Simulation summary

Ba2VSeS4 in P-1 by r2SCAN+rVV10 => formation energy -1.7 eV/atom
Zr₂OsCu in Fm3̄m by r²SCAN => formation energy -0.4 eV/atom